Simulation summary

wurtzite aluminum nitride, (V_Al + Ge_Al) complex, charge +1, spin 3/2, about Cs symmetry, nucleus: N with 1 Ge at 1.81 Å and 2 Al at 1.85 Å, 3.41 Å from the atom with the most spin; HSE06; a_iso(¹⁴N): 6.11 MHz; axial part b of the ¹⁴N hyperfine interaction (A∥ = a_iso + 2b): 2.53 MHz; ¹⁴N NQCC: 1.95 MHz; quadrupolar asymmetry parameter η_Q: 0.33; atomic spin population (Voronoi partitioning): 0.153 electrons; atomic s spin population ρ_s (PAW sphere): 0.008 electrons